| crystal | space group | system | method | remark | result |
|---|---|---|---|---|---|
| AgGa(SO4)2 | C2/m | electrons | HSE06 + spin-orbit coupling | - | thermoelectric power at 600 K and a carrier density of 1e+18 cm⁻³ -490 μV/K; thermoelectric power at 600 K and a carrier density of 1e+19 cm⁻³ -295 μV/K; thermoelectric power at 600 K and a carrier density of 1e+20 cm⁻³ -122 μV/K |
| CaO2 | C2/c | holes | r²SCAN + spin-orbit coupling | - | thermoelectric power at 600 K and a carrier density of 1e+18 cm⁻³ 663 μV/K; thermoelectric power at 600 K and a carrier density of 1e+19 cm⁻³ 465 μV/K; thermoelectric power at 600 K and a carrier density of 1e+20 cm⁻³ 272 μV/K; thermoelectric power at 600 K and a carrier density of 1e+21 cm⁻³ 121 μV/K |
| CaInNbO5 | No. 15 | p-type carriers | HSE06 + spin-orbit coupling | - | thermoelectric power at 600 K and a carrier density of 1e+18 cm⁻³ 780 μV/K; thermoelectric power at 600 K and a carrier density of 1e+19 cm⁻³ 581 μV/K; thermoelectric power at 600 K and a carrier density of 1e+20 cm⁻³ 382 μV/K; thermoelectric power at 600 K and a carrier density of 1e+21 cm⁻³ 181 μV/K |
| LiScS2 | No. 166 | n-type carriers | HSE06 + spin-orbit coupling | - | thermoelectric power at 600 K and a carrier density of 1e+18 cm⁻³ -632 μV/K; thermoelectric power at 600 K and a carrier density of 1e+19 cm⁻³ -434 μV/K; thermoelectric power at 600 K and a carrier density of 1e+20 cm⁻³ -241 μV/K; thermoelectric power at 600 K and a carrier density of 1e+21 cm⁻³ -87 μV/K |
| K3PdH5 | P4/mbm | holes | r²SCAN + spin-orbit coupling | - | thermoelectric power at 600 K and a carrier density of 1e+18 cm⁻³ 672 μV/K; thermoelectric power at 600 K and a carrier density of 1e+19 cm⁻³ 474 μV/K; thermoelectric power at 600 K and a carrier density of 1e+20 cm⁻³ 280 μV/K; thermoelectric power at 600 K and a carrier density of 1e+21 cm⁻³ 115 μV/K |
| Bi2WO6 | No. 12 | n-type carriers | HSE06 + spin-orbit coupling | - | thermoelectric power at 600 K and a carrier density of 1e+18 cm⁻³ -726 μV/K; thermoelectric power at 600 K and a carrier density of 1e+19 cm⁻³ -528 μV/K; thermoelectric power at 600 K and a carrier density of 1e+20 cm⁻³ -329 μV/K; thermoelectric power at 600 K and a carrier density of 1e+21 cm⁻³ -128 μV/K |
| TlTbS2 | No. 166 | p-type carriers | r²SCAN + spin-orbit coupling | - | thermoelectric power at 600 K and a carrier density of 1e+18 cm⁻³ 465 μV/K; thermoelectric power at 600 K and a carrier density of 1e+19 cm⁻³ 271 μV/K; thermoelectric power at 600 K and a carrier density of 1e+20 cm⁻³ 108 μV/K |
| TaSbF10 | No. 2 | p-type carriers | HSE06 + spin-orbit coupling | The holes are so heavy that they may hop rather than move in bands, which the calculation assumes | thermoelectric power at 600 K and a carrier density of 1e+18 cm⁻³ 867 μV/K; thermoelectric power at 600 K and a carrier density of 1e+19 cm⁻³ 668 μV/K; thermoelectric power at 600 K and a carrier density of 1e+20 cm⁻³ 470 μV/K; thermoelectric power at 600 K and a carrier density of 1e+21 cm⁻³ 275 μV/K |
| Ag2W2O7 | No. 2 | p-type carriers | r²SCAN + spin-orbit coupling | - | thermoelectric power at 600 K and a carrier density of 1e+18 cm⁻³ 734 μV/K; thermoelectric power at 600 K and a carrier density of 1e+19 cm⁻³ 536 μV/K; thermoelectric power at 600 K and a carrier density of 1e+20 cm⁻³ 338 μV/K; thermoelectric power at 600 K and a carrier density of 1e+21 cm⁻³ 140 μV/K |
| HgGa4As4S | No. 160 | n-type carriers | r²SCAN + spin-orbit coupling | The undoped crystal's own electrons and holes change the coefficient by 10 μV/K or more up to 10¹⁸ per cm³ at 900 K, and the second set's often at heavier doping and lower temperature too. Those values hang on the gap, and on giving electrons and holes the same relaxation time. r2SCAN usually makes a gap too narrow. HSE06 gives these bands a gap of 1.01 eV | thermoelectric power at 600 K and a carrier density of 1e+18 cm⁻³ -226 μV/K; thermoelectric power at 600 K and a carrier density of 1e+19 cm⁻³ -87 μV/K |
| Na2HgO2 | No. 139 | p-type carriers | HSE06 + spin-orbit coupling | - | thermoelectric power at 600 K and a carrier density of 1e+18 cm⁻³ 831 μV/K; thermoelectric power at 600 K and a carrier density of 1e+19 cm⁻³ 633 μV/K; thermoelectric power at 600 K and a carrier density of 1e+20 cm⁻³ 436 μV/K; thermoelectric power at 600 K and a carrier density of 1e+21 cm⁻³ 243 μV/K |
| SrSi(AsO4)2 | No. 12 | p-type carriers | HSE06 + spin-orbit coupling | - | thermoelectric power at 600 K and a carrier density of 1e+18 cm⁻³ 745 μV/K; thermoelectric power at 600 K and a carrier density of 1e+19 cm⁻³ 547 μV/K; thermoelectric power at 600 K and a carrier density of 1e+20 cm⁻³ 349 μV/K; thermoelectric power at 600 K and a carrier density of 1e+21 cm⁻³ 156 μV/K |